Within r2SCAN+D3(BJ), Cu2Ga2S3Te in P3m1 is found to have a density of 4.913 g/cc, an average nearest-neighbor distance of 2.358 Å, a cell length a of 3.890 Å, a unit cell dimension c of 12.65 Å and a mean bond length between the Cu site and its 4 nearest neighbours of 2.283 Å.
L12 Au3Cu (-1% biaxial strain in the (110) plane) was studied in r²SCAN, where its density equals 16.95 g/cc, its average nearest-neighbor distance equals 2.808 Å, its minimum first-shell distance around Au equals 2.808 Å, its first-shell Au bond distance (max.) equals 2.876 Å and its out-of-plane strain ε⊥ for the (110) orientation equals 1.401 %.
SrMgIn4Pd2 in Immm was studied in r²SCAN, where its density equals 7.042 g/cc, its average nearest-neighbor distance equals 2.747 Å, its cell length a equals 4.371 Å, its unit-cell edge length b equals 8.032 Å, its unit cell dimension c equals 10.53 Å and its average bond length from Mg to its 2 closest atoms equals 2.551 Å.
Within r²SCAN, Cd2S3SeZn2 in #1 is found to have a density of 4.928 g/cc, an average nearest-neighbor distance of 2.407 Å, a cell length a of 3.861 Å, a unit-cell edge length b of 6.361 Å, a unit cell dimension c of 7.350 Å and a mean bond length between the Zn site and its 4 nearest neighbours of 2.403 Å.